Simulation summary

We ran r2SCAN molecular dynamics on a struck Si lattice atom in silica (α-quartz type, PKA coordinated by 4 O, 180-atom supercell, 0 K, recoil direction [0.5 0.5 -1 -0.51], 36° from the direction to a bonded neighbor, impact parameter 0.7 Å with the O atom 3.4 Å ahead, PKA energy 42.8 eV, single trajectory) and found that its number of surviving O vacancies is 0.00, its number of surviving Si vacancies is 1, its number of displaced atoms remaining (interstitial, off-site or antisite) is 9, its number of atoms relocated to another lattice site of their own species is 0.00 and its final distance of the primary recoil atom from its original lattice site is 3.3 Å.